Crystal & Space group & Case & Method & Remark & Result \\
\hline
wurtzite ZnO & P6$_3$mc, No. 186 & lithium–aluminum defect pair (Li$_{\mathrm{Zn}}$–Al$_{\mathrm{Zn}}$), charge 0, Cs symmetry, local vibrational mode: the 3rd highest of 10, mainly a stretch of O-Al & HSE06 at r2SCAN's lattice & its lab check passed, but had no case like this & harm. freq. 671 1/cm \\
(101) surface of α-cristobalite SiO$_2$ with 4.9 Q³ silanols/nm² & - & band of the O-H stretch of weakly hydrogen-bonded OH bonded to Si (the lower in wavenumber of 2 such; 2 modes per cell) at the reacting site before the step O-H* + Mo(NtBu)2(NMe2)2 → O-Mo(NtBu)2(NMe2)* + HNMe2, 1.6 nm² cell & r2SCAN+rVV10 & such values missed their lab check in r2SCAN+rVV10 & intensity-weighted average harmonic wavenumber 3697 1/cm; harmonic wavenumber after deuteration (H → D) 2693 1/cm \\